With DFT (r2SCAN), we obtain for hexagonal Al$_2$HfNi$_4$Ti [P$\bar{6}$m2, #187] a partial DOS of Hf 5d states at E$_F$ per eV and Hf atom of 0.69, a partial DOS of Ti 3d states at E$_F$ per eV and Ti atom of 1.12, a partial DOS of Ni 3d states at E$_F$ per eV and Ni atom of 0.38 and a partial DOS of Al 3p states at E$_F$ per eV and Al atom of 0.57.
Calculations on tetragonal AsNi$_4$ [I4/m, #87] with DFT (r2SCAN) yield an E$_f$ of -0.07 eV/atom.